| compound | symmetry | case | theory | remark | result |
|---|---|---|---|---|---|
| Fe3GeO4 | I-42m | at 6 GPa | r2SCAN meta-GGA | not the ground state | total magnetic moment per atom 1.5 Bohr magnetons per atom |
| FeMnCo2Pt8 | P-31m, No. 162 | - | r2SCAN meta-GGA | - | formation energy per atom -0.2 eV/atom |
| Sm6O6TeS2 | P-31m, No. 162 | - | PBEsol+SOC | - | total magnetic moment per atom 2.0 Bohr magnetons per atom |
| BaSbAsO6 | P-31m, No. 162 | - | OFR2 | - | formation energy per atom -1.9 eV/atom |